Simulation summary

Task: estimate the r2SCAN+rVV10 result for AlCl3 adsorbate on Si(111) with a complete Si–H termination layer (coverage 0.87 per nm², intact) (remark: not checked against measurements; counts from the monomer, though the vapour can be largely dimers).
Answer: adsorption energy E$_{ads}$ (negative = exothermic) -0.62 eV

Task: estimate the LAK on r2SCAN geometries result for an H atom (of a hydroxyl; nearest O at 0.971 and 2.10 Å; its O has Zn at 2.00 Å (which has 4 O), In at 2.21 Å (5 O), In at 2.27 Å (6 O)) at interstitial H (charge +1; as a hydroxyl; nearest metals Zn at 2.2 Å, Ga at 2.5 Å, In at 2.6 Å, In at 2.9 Å and In at 2.9 Å) in amorphous oxide with a metal composition of In:Ga:Zn = 3:1:2 (remark: such values missed their lab check, which had only other elements; a learned potential made the glass).
Answer: ²H QCC (C_Q) 0.279 MHz and electric field gradient asymmetry parameter 0.03